{"compound": "amorphous mixed oxide of indium, gallium and zinc in the atomic proportions 2:1:2", "system": "O atom (neighbours Ga at 1.86 Å (which has 4 O), Zn at 2.04 Å (4 O), In at 2.21 Å (5 O), In at 2.61 Å (4 O); 4.44 Å from the defect) at an O vacancy holding one H (charge 0; as H on metal; the missing O was bonded to 1 In, 1 Ga and 1 Zn; nearest metals Ga at 1.8 Å, Zn at 1.9 Å, In at 2.7 Å, Zn at 3.0 Å and Zn at 3.3 Å)", "method": "r²SCAN", "remark": "not checked against measurements; a learned potential made the glass; it may ionize in a larger cell; this form is never the stable one in HSE06", "¹⁷O Fermi contact term [MHz]": -111, "¹⁷O HFC tensor principal value of least magnitude [MHz]": -104, "principal ¹⁷O HFCC (middle in magnitude) [MHz]": -105, "¹⁷O hyperfine principal value (largest in magnitude) [MHz]": -126}